First-principles data

Q: What does DFT (r2SCAN) give for chromium at the (112̄4)[11̄00] symmetric tilt grain boundary in hcp ruthenium (one segregated atom for every 0.65 nm² of boundary) (remark: not checked against measurements; the host has moments that may be an artifact)?
A: The free-surface segregation energy from a substitutional site in bulk Ru (negative if bound) (solute at its most stable site on either fracture surface) is -0.76 eV.